Computed values

bare Mo(110) surface, reaction C3H9Si* + H2 → C3H10Si + H* at a full inhibitor layer of chlorotrimethylsilane (bound by SiMe3Cl → SiC3H9* + Cl*; 2.0 per nm²), 1.54 nm² cell | optB88-vdW//r²SCAN+rVV10 (remark: r2SCAN+rVV10 missed its lab check on layers' densities and losses) | ΔE, separated reactants → separated products 0.41 eV
Si, pair made of a sulfur substitutional and the chlorine interstitial, charge 0, spin 1/2, about Cs symmetry, nucleus: Si with 4 Si at 2.35 to 2.36 Å, 5.57 Å from the atom with the most spin | DD-PBE0 on HSE06 geometries | spin-up minus spin-down electron count in the atom's Voronoi cell 0.020 electrons
reaction NCl(g) + e⁻ → N⁺(g) + Cl⁻(g) + e⁻ | r²SCAN-D4//ωB97X-D3(BJ) (remark: not checked against measurements) | 0 K thermochemical threshold energy 14.25 eV
methylated amorphous SiO$_{2}$ with 2.8 × 10¹⁴ Si-CH$_{3}$/cm² and 1.4 × 10¹⁴ OH/cm² (SiOCH model), reaction O-[C3H9Si]* + RuCp2 → O-Ru(C5H5)* + [C3H9Si]C5H5 (RuCp2 = bis(cyclopentadienyl)ruthenium) at a full inhibitor layer of (dimethylamino)trimethylsilane (bound by SiMe3(NMe2) + H* → SiC3H9* + C2H7N; 0.7 per nm²), 1.45 nm² cell, gas at 10 Pa | transition-state theory on optB88-vdW//r²SCAN+rVV10 (remark: not checked against measurements; a higher saddle may lie on the way; from a constrained structure, not a true saddle; one patch of a glass that a learned potential made; the slab may have a lower form; with estimated vibrations) | lg(k/s⁻¹) for the reaction starting from the adsorbed state, 250 °C -20.7
a-HfO$_{2}$ with a surface OH coverage of 6.7 per nm², reaction OH* + Hacac → acac* + H2O (Hacac = acetylacetone (enol)), 1.19 nm² cell | ωB97M-V//r²SCAN+rVV10 (remark: not checked against measurements; one patch of a glass that a learned potential made) | reaction energy from the separated reactants to the adsorbed products -1.42 eV | ΔE, separated reactants → separated products -0.66 eV | E$_{des}$ of the gaseous product 0.76 eV
the reaction CH2C(O)CHCC* → CCCHCO* + CH2* on Co(0001) | harmonic transition-state theory on RPBE//rev-vdW-DF2 | decadic logarithm of the forward rate coefficient in s⁻¹ at 200 °C 6.0 | decadic logarithm of the forward rate coefficient in s⁻¹ at 300 °C 7.3 | decadic logarithm of the forward rate coefficient in s⁻¹ at 400 °C 8.2 | log10(k$_{rev}$/s⁻¹) at 300 °C, per site at unit coverages 9.7
reaction Ti(CH3CH(CH2)CH3)Br3* → Ti(CH3C(CH2)CH3)Br3* + H* on Al-terminated γ-TiAl(110) | RPBE//rev-vdW-DF2 (remark: further bonds break past the saddle) | forward activation barrier from the adsorbed reactant 0.84 eV
a-Si$_{3}$N$_{4}$ with 4.3 NH$_{2}$/nm² and 4.3 NH/nm², inhibitor layer of pinacolborane (bound by HBpin + H* → BC6H12O2* + H2), 1.16 nm² cell | optB88-vdW//r²SCAN+rVV10 (remark: r2SCAN+rVV10 missed its lab check on layers' densities and losses; one patch of a glass that a learned potential made; the slab has a lower form) | coverage-dependent reaction energy per added molecule (0 to 0.9 molecules per nm²) -1.36 eV | coverage-dependent reaction energy per added molecule (0.9 to 1.7 molecules per nm²) -1.39 eV | coverage-dependent reaction energy per added molecule (1.7 to 2.6 molecules per nm²) -0.89 eV
amorphous phase of In-Ga-Zn-O with 4:1:1 cation stoichiometry, O atom (bonded to 3 In and 1 Zn; 3.83 Å from the defect) at interstitial H (charge -1; as H on metal; nearest metals In at 1.7 Å, In at 2.1 Å, In at 3.1 Å, Ga at 3.2 Å and Ga at 3.4 Å) | r²SCAN (remark: not checked against measurements; a learned potential made the glass; usually not the lowest form at this charge; without the cell's charged background, about 0.2 eV higher per unit of positive charge; with the core hole its sign may differ) | O 1s BE shift (initial state only) vs. mean O BE of the defect-free film -0.35 eV | O 1s BE shift (initial state only, same atom, defective minus pristine) -0.16 eV
reaction N2H4* → NH2NH* + H* on Ru(0001) precovered with 0.6 cymene per nm², 1.59 nm² cell, cymene: p-cymene | r²SCAN+rVV10//rev-vdW-DF2 (remark: not checked against measurements) | reaction energy E$_{rxn}$, non-interacting separate adsorbates -0.85 eV
CuAl (C2/m), Cu on Al's site, the 4i Al site whose nearest neighbor is Cu at 2.43 Å, cell with β = 125° | PBEsol + dilute-defect thermodynamics (remark: not checked against measurements) | effective energy of formation of the defect at low temperature, stoichiometric crystal 0.77 eV
T-phase (P42/nmc) ZrO$_{2}$ (001) film with 6 layers of metal ions and vacuum on both sides, indexed on a 3.6 × 3.6 × 5.2 Å cell, at -3% biaxial strain, bare | r²SCAN+rVV10 (remark: not checked against measurements) | average nearest-neighbour bond length in cation plane 1 counted inwards from the surface (mean of upper and lower faces) 2.032 Å | average nearest-neighbour bond length in cation plane 2 counted inwards from the surface (mean of upper and lower faces) 2.092 Å | average nearest-neighbour bond length in cation plane 3 counted inwards from the surface (mean of upper and lower faces) 2.110 Å